Computed values

Compound	Case	Theory	Remark	Result
decomposition of surface-bound NH2 to NH* and H* on Ru/Si-terminated CsCl-type RuSi (110)	-	rev-vdW-DF2	this method missed its lab check	activation barrier from the adsorbed reactant 0.98 eV
elementary step CH2C* → CHC* + H* at the N/Ti-terminated (100) surface of TiN	-	r2SCAN+rVV10//rev-vdW-DF2	the same calculation in rev-vdW-DF2 missed its lab check	activation barrier from the adsorbed reactant 1.49 eV
reaction OH* → H* + O* on Si-terminated tetragonal MoSi2(112) precovered with 14.5 O per nm²	lateral cell area: 1.24 nm²	r2SCAN+rVV10//rev-vdW-DF2	the same calculation in rev-vdW-DF2 missed its lab check on clean surfaces' barriers; the surface itself rearranges; the layer rearranges into a lower form than its reference; the layer has a lower arrangement that the search missed; counts from the reactant's rearranged layer; the top may be too high, as its layer is in a higher form than the reactant's; may include a further rebuilding of the surface	activation barrier from the adsorbed reactant 1.11 eV
the reaction Ru(Me-amd)2(CO)2* → Ru(CH3NC(CH3)NCH2)(Me-amd)(CO)2* + H* on Ru(0001) precovered with 5.0 O per nm²	1.59 nm² cell, Me-amd: N,N'-dimethylacetamidinate	rev-vdW-DF2	this method missed its lab check on clean surfaces' barriers	activation barrier from the adsorbed reactant 0.72 eV; energy of the transition state relative to the gas-phase reactant -2.30 eV; energy of the transition state less that on the clean surface, both relative to the gas 0.69 eV
OH* → H* + O* on Si-terminated TaSi2(10-12)	-	rev-vdW-DF2	this method missed its lab check	activation barrier from the adsorbed reactant 0.78 eV
the reaction CH2CHO* → CH2CH* + O* on Mo(110)	-	optB88-vdW//rev-vdW-DF2	the same calculation in rev-vdW-DF2 missed its lab check	activation barrier from the adsorbed reactant 0.53 eV
*SiH2OH → *SiHOH + *H on Mo5Si3(110) (Si-terminated)	-	r2SCAN+rVV10//rev-vdW-DF2	the same calculation in rev-vdW-DF2 missed its lab check	activation barrier from the adsorbed reactant 0.58 eV
elementary step CH3OH* → CH3* + OH* over Rh(111) in the presence of 9.9 preadsorbed CO species per nm²	lateral cell area: 1.01 nm²	RPBE//rev-vdW-DF2	the barrier may be too high, as the path starts above the reactants' lowest state; the reactant is unbound in this method, so this means little	activation barrier from the adsorbed reactant 2.33 eV
fragmentation of adsorbed CH3NH2 into CH3 and NH2 adspecies on Si-terminated NiSi2(111)	-	r2SCAN+rVV10//rev-vdW-DF2	the same calculation in rev-vdW-DF2 missed its lab check	activation barrier from the adsorbed reactant 1.89 eV; energy of the transition state relative to the gas-phase reactant 0.63 eV
*SiH3Cl → *SiH2Cl + *H on Mo3Si(110) (Si-terminated)	-	rev-vdW-DF2	this method missed its lab check; the top lies below the separated reactants or products	activation barrier from the adsorbed reactant 0.17 eV; energy of the transition state relative to the gas-phase reactant -1.40 eV
reaction AlH(acac)* → Al(acac)* + H* on Co(0001)	acac: acetylacetonate	r2SCAN+rVV10//rev-vdW-DF2	the same calculation in rev-vdW-DF2 missed its lab check	activation barrier from the adsorbed reactant 0.06 eV
C2H2(ads) → CHC(ads) + H(ads) on NiSi(010) (Ni/Si termination, b < a < c)	-	r2SCAN+rVV10//rev-vdW-DF2	the same calculation in rev-vdW-DF2 missed its lab check	activation barrier from the adsorbed reactant 1.56 eV; energy of the transition state relative to the gas-phase reactant -1.56 eV